Calculated properties

| crystal | symmetry | system | functional | S (n-type, 10²⁰ cm⁻³, 300 K, τ ∝ 1/DOS) [μV/K] | Seebeck coefficient at 300 K and a hole concentration of 10²⁰ cm⁻³ (scattering rate proportional to the DOS) [μV/K] |
|---|---|---|---|---|---|
| cubic nickel diphosphide | - | temperature: 300, doping: 20 | scattering in proportion to the density of states in r2SCAN with spin-orbit coupling | 82 | 83 |
| Zr3I2Br4 | Cm | temperature: 300, doping: 20 | scattering in proportion to the density of states in r2SCAN with spin-orbit coupling | -113 | 113 |
| CuYTe₂ | P6₃mc | temperature: 300, doping: 20 | scattering in proportion to the density of states in r2SCAN with spin-orbit coupling | -122 | 44 |